formula	symmetry	system	functional	remark	result
GaY<sub>2</sub>BP<sub>4</sub>	Pm	-	r²SCAN	-	volume 19.4 Å³ per atom
Ta<sub>2</sub>Si	I4/mcm	(110) plane strained biaxially by +1.2%	GGA-PBEsol	-	density of states within about 0.2 eV of the Fermi level 0.560 states/eV per atom; energy relative to the unstrained cell 5.921 meV/atom; mean in-plane stress, positive in tension 4.795 GPa
Zn<sub>4</sub>Si	Im-3m	-	PET-MAD-S 1.6 (machine-learned potential)	-	energy of formation 0.39 eV per atom
PdIn	P63/mmc	-	HSE	without LO-TO splitting	top optical phonon 184 cm⁻¹